FeNi5Al in P4/mmm, #123 was studied in PBEsol+SOC (remark: not the ground state), where its average DOS within approximately ±0.4 eV of the Fermi level equals 1.203 states/eV per atom, its largest local magnetic moment (spin contribution) equals 2.688 μB and its highest atom-resolved orbital moment mL in absolute value equals 0.064 μB.
Within LAK, Ti4Al2Sn5Ge in Cm, #8 is found to have an average DOS within approximately ±0.4 eV of the Fermi level of 0.413 states/eV per atom.
Sc2Pt8P in P4/mmm, #123 (pressure: 1.5 GPa) was studied in N12, where its average DOS within approximately ±0.4 eV of the Fermi level equals 0.387 states/eV per atom.
Within PBEsol, Au3NiSn3 in R-3, #148 is found to have an average DOS within approximately ±0.4 eV of the Fermi level of 0.424 states/eV per atom.